compound, symmetry, system, functional, electron effective mass [m₀], observed
CaGa2Te4, #111, -, GGA-PBEsol, 0.15, -
α-B, #166, "+2.4% biaxial strain in the (11-20) plane, other dimensions held", GGA-PBEsol, 0.61, "unstrained B (β-rhombohedral, R-3m): electron mass 4.5 m_e"